First-principles data

CdSnPbCl6 [#149] by PBEsol (remark: doubtful) → ⟨ε∞⟩ 4.676, long-wavelength refractive index n∞ averaged over polarisation directions 2.162
ordered W0.5Mo0.5O3 [#74], +1.2% uniaxial strain along [001] by LDA → total energy per atom referenced to zero strain 0.876 meV atom⁻¹, longitudinal stress in uniaxial tension (+) or compression (−) 2.117 GPa
NiCu [#221] by PBE (remark: doubtful: it includes the strain energy of another functional's geometry) → ΔE relative to the CuPt-type structure 72.70 meV atom⁻¹
ZnSiSb2 [#122] by PBE → me* 0.02 mₑ
PdNiGeSi [#11] by PET-OMat-S (machine-learned potential) → enthalpy of formation -0.42 eV atom⁻¹
V6CN5 [#10], -1% biaxial strain in the (001) plane by optB86b-vdW → computed band-gap energy 0.00 eV
Na2SrPbS4 [I-42m] by PET-MAD-S 1.6 (machine-learned potential) → bulk modulus B 30 GPa
spinel CdCr2O4 by PBEsol (remark: doubtful) → largest on-site spin moment 2.414 Bohr magnetons
Li2Ca [#227] by LDA → electronic density of states near the Fermi level (within about 0.2 eV) 0.902 states/eV per atom
WRu [#123] by r²SCAN+rVV10 → V/N 14.7 Å³/atom
ZrPd4AuZn2 [R-3m] by PBE → V/N 16.2 Å³/atom
CdSnSSe [#160] by PBE → enthalpy of formation -0.45 eV atom⁻¹
SnSe2 [#72] by LDA → me* 0.48 mₑ [experiment: SnSe2 (trigonal, P-3m1): electron mass 0.4 m_e]
HfZr4TiN6 [#8], -3.6% biaxial strain in the (100) plane by optB88-vdW → electronic density of states near the Fermi level (within about 0.4 eV) 0.299 states/eV per atom
Ca2CuFeO4 [#123] by PBEsol → unit cell dimension a 3.820 Å, lattice constant c 6.359 Å, D_calc 4.715 g/cm³, average nearest-neighbor distance 2.044 Å, shortest Ca–neighbor distance in the first coordination shell 2.444 Å, first-shell Ca bond distance (max.) 2.527 Å
LaPbAlZrO6 [F-43m] by PBE → hole effective mass mh* harmonically averaged over directions 0.907 mₑ
AgIn [#6], +0.8% biaxial strain in the (001) plane by LDA → computed band-gap energy 0.00 eV
Mg2PBr [#160] by r²SCAN+D3(BJ) → V/N 26.6 Å³/atom
CoCl2, sheet, +1.5% uniaxial strain along a shortest lattice vector by PBE → magnetic moment 1.00 μB per atom
Pb3MgNb2O9 [#164] by PBE → me* 0.32 mₑ
GeHfO4 [#65] by MACE-MPA-0 (machine-learned potential) → frequency of the lowest Γ-point optical mode (negative values denote imaginary frequencies) 134.4 cm⁻¹
Ti2CSn MAX phase, +6.75% shear strain between [0001] and [1-100] by r2SCAN → electronic density of states near the Fermi level (within about 0.2 eV) 0.451 states/eV per atom, total energy per atom referenced to zero strain 20.85 meV atom⁻¹, shear stress σs 6.538 GPa
GeY2S4 [#119] by revPBE → computed direct band gap 1.470 eV
CoNiGeSi [#26] by PBE → unit cell dimension a 3.263 Å, lattice parameter b 5.906 Å, lattice constant c 5.284 Å, D_calc 7.121 g/cm³, average nearest-neighbor distance 2.307 Å, shortest Si–neighbor distance in the first coordination shell 2.293 Å